Calculated properties

Compound; Space group; Theory; Electronic DOS at the Fermi energy [per eV per atom]
Rh5Sb; Cmmm, no. 65; DFT (r2SCAN); 1.07
AuZn7; Fm-3m; DFT (r2SCAN); 0.31
Fe6Pt5Rh; Immm, no. 71; DFT (r2SCAN); 0.73
AsFeTi2; P21/m, no. 11; DFT (r2SCAN); 0.61
CoS8V4; P63/mmc, no. 194; DFT (r2SCAN); 0.051
YAu2InGa; P4/nmm; DFT (r2SCAN); 0.45
BiS2Sc4; Cmcm, no. 63; DFT (r2SCAN); 0.38
ZrCrB; P4/nmm; DFT (r2SCAN); 0.58
AuGe4Ir3Y2; P-4m2, no. 115; DFT (r2SCAN); 0.45
Zr6CoRh; I4/mmm; DFT (r2SCAN); 0.68
CrHf2Ir; Fm-3m, no. 225; DFT (r2SCAN); 0.82
AlFe8Hf2Nb; R3m, no. 160; DFT (r2SCAN); 0.55
PSb2SeY4; P2/m, no. 10; r2SCAN+rVV10; 0.23
NbPt9Zn2; P4/mmm; DFT (r2SCAN); 0.66
Ba4Mn3NdO12; R-3m, no. 166; r2SCAN+U; 0.59
Al6CoGa2; P-62m, no. 189; DFT (r2SCAN); 0.26
Au3Ba2In4Mg; P-4m2, no. 115; DFT (r2SCAN); 0.57
SrLaMg10; Pmmm; DFT (r2SCAN); 0.54
IrMo3Zr2; P63/mmc, no. 194; DFT (r2SCAN); 0.84
CoFe6Si; P4/mmm, no. 123; DFT (r2SCAN); 0.53
GaIrMg; P-6m2, no. 187; DFT (r2SCAN); 0.29
CdF6LiZn; P42nm, no. 102; DFT (r2SCAN); 0.26
La6P17Pd6; I-43m, no. 217; DFT (r2SCAN); 0.22
Fe4InNb; F-43m, no. 216; DFT (r2SCAN); 0.43